DFT results

DFT (PBEsol) run on Hg3ZnS2Te2 [P3m1], lattice fixed to that of Cd3ZnS2Te2 finished: nearest-neighbor distance averaged over all atoms = 2.516 Å, average nearest-neighbor distance at the 4-coordinate Hg site = 2.649 Å
DFT (PBEsol) run on BaCaRh4In2 [P2/m], biaxially strained by +1.2% in the (001) plane finished: density of states within about 0.2 eV of the Fermi energy = 0.751 states/eV per atom, E_strained − E_unstrained = 2.266 meV atom⁻¹, ⟨σ_∥⟩ (tension positive) = 1.302 GPa
G0W0+BSE run on CoCl3 [P-31m] (remark: doubtful: differences from other cells or methods may come from unequal k-meshes, smearings or other settings) finished: lowest bright exciton energy = 3.985 eV, strong-absorption onset (α = 10 μm⁻¹) = 3.979 eV
DFT-LDA run on LaSH [P-6m2], at a pressure of 9 GPa finished: volume = 15.9 Å³/atom
DFT (PBEsol) run on NaTiS2 [P-3m1] finished: compression modulus = 67 GPa
PET-OMat-S (machine-learned potential) run on Nb4CrFe3 [P4/mmm] finished: compression modulus = 189 GPa
WC run on NiAgPd2Au2 [P3m1] finished: calculated energy gap = 0.00 eV
PET-OMat-S+D3(BJ) (machine-learned potential) run on LaHgSbS [R-3m], biaxially strained by -3.6% in the (0001) plane finished: E_strained − E_unstrained = 27.95 meV atom⁻¹, ⟨σ_∥⟩ (tension positive) = -4.504 GPa
DFT (PBEsol) run on Rh2CoPb [I4/mmm], [001]–[100] shear strain: +3% finished: nearest-neighbor distance averaged over all atoms = 2.678 Å, shortest Pb–X distance (X in the first shell) = 2.693 Å, d_max from Pb to its first coordination shell = 2.856 Å
r²SCAN+rVV10 run on WV2S2Se4 [P3m1], [11-20]–[1-100] shear strain: +4.5% finished: maximum local spin moment = 1.088 Bohr magnetons
MACE-MPA-0 (machine-learned potential) run on Rb2Li2ZrS4 [C2] finished: volume = 28.3 Å³/atom
HSE06+D3 run on AlSeCl [Pmmn] (remark: doubtful: two programs disagree under rev-vdW-DF2) finished: calculated energy gap = 2.13 eV